Simulation summary

melt-quenched amorphous InGaZnO₄ (quench rate 3 K/ps), O atom (of a hydroxyl; neighbours Ga at 1.84 Å (which has 4 O), In at 2.12 Å (5 O); H at 1.004 Å; 1.0 Å from the defect) at interstitial H (charge +1; as a hydroxyl; nearest metals Ga at 2.4 Å, In at 2.6 Å, Zn at 2.7 Å, Zn at 2.7 Å and Ga at 2.9 Å), 1 eV smearing, energy calibration from the experimental ZnO peak position
functional: LAK with a full core hole on r²SCAN geometries
remark: such values missed their lab check; a learned potential made the glass
onset of the O K-edge absorption (where the cross-section reaches 0.25 Mb): 533.49 eV
centroid of the O K-edge absorption (over 528 to 548 eV): 539.55 eV
peak energy of the O K-edge absorption (1st of 2 peaks): 537.0 eV
peak energy of the O K-edge absorption (2nd of 2 peaks): 539.7 eV